Simulation summary

Within r2SCAN ΔSCF on r2SCAN+rVV10 geometries, a surface Zr atom (bonded to 6 O, and to N of the adsorbate; 0.8 Å below the adsorbate-free surface's top heavy atom) beside reacted Ta(NtBu)(NEt2)3 (split into C12H29N3Ta (on O and Zr) and C4H10N (on Zr)) on clean (-111)-oriented monoclinic ZrO2 surface (adsorbed at an areal density of 0.56/nm²) (remark: its lab check passed, but had no case like this; other products may be lower; less sure for a transition metal in a compound) is found to have a Zr 3d5/2 chemical shift referenced to the substrate's own Zr 3d5/2 line of 0.14 eV, a Zr 3d5/2 CLS in the initial-state approximation, relative to the substrate peak of 0.28 eV and a final-state contribution to the Zr 3d5/2 core-level shift relative to the substrate peak of -0.14 eV. A Zr atom (bonded to 4 N, and to 2 F of the surface) of intact adsorbed Zr(NMe2)4 on fluorinated monoclinic HfO2(-111) surface (18.3 F/nm²) (adsorbed at an areal density of 0.76/nm²) was studied in PBEsol ΔSCF on r2SCAN+rVV10 geometries (remark: not checked against measurements; the surface is metastable, as it has a lower form; a bond of the surface opens; less sure for a transition metal in a compound), where its Zr 3d5/2 chemical shift relative to Zr bonded to 4 N in gaseous Zr(N(CH3)2)4 equals 2.47 eV. A Zr atom (in Cl3Zr; bonded to 3 Cl, and to 2 F and O of the surface) of reacted ZrCl4 (split into Cl3F2Zr (with F2 from the slab, on O and Zn) and Cl (on Zn)) on fluorinated ZnO(10-10) surface of wurtzite, 11.9 F per nm² (adsorbed at an areal density of 0.75/nm²) was studied in HSE06 ΔSCF on r2SCAN+rVV10 geometries (remark: not checked against measurements; the surface is metastable, as it has a lower form; other products may be lower; less sure, as electrons probably drifted into a level that the hole pulls down; less sure for a transition metal in a compound), where its EB(Zr 3d5/2) − EB(Zr 3d5/2 of Zr bonded to 4 Cl in gas-phase ZrCl4) equals 0.35 eV.